When Bi2 S2 Te1 (R3̄m) is calculated with r²SCAN+D3, the average Born effective charge of Bi is 5.54 e, the largest principal refractive index is 4.29 and the lowest optical phonon frequency is 44 cm⁻¹.